Calculated properties

Ta2WMo2 (Fmmm) by PET-OMAD-S (machine-learned potential) => lowest optical phonon at the zone centre (negative if imaginary) 65.49 cm⁻¹
Pd2TeSe3 (P2_1) by PET-OMat-S (machine-learned potential) => lowest optical phonon at the zone centre (negative if imaginary) 51.29 cm⁻¹
NiSiAs (F-43m) by PET-OMat-S (machine-learned potential) => lowest optical phonon at the zone centre (negative if imaginary) 187.3 cm⁻¹
ZrMoN2 (P-6m2) by PET-OMAD-S (machine-learned potential) => lowest optical phonon at the zone centre (negative if imaginary) 176.9 cm⁻¹
YScInN3 (C2/m) by PBEsol => lowest optical phonon at the zone centre (negative if imaginary) 119.6 cm⁻¹, mean electronic relative permittivity 9.494, long-wavelength refractive index (mean over directions) 3.081
Sc4InN5 (Immm) by PBEsol => lowest optical phonon at the zone centre (negative if imaginary) 119.5 cm⁻¹
InGa2Sb3 (I-4m2) by LDA => lowest optical phonon at the zone centre (negative if imaginary) 41.92 cm⁻¹
IrCuAl4 (I422) by PBE => lowest optical phonon at the zone centre (negative if imaginary) 123.9 cm⁻¹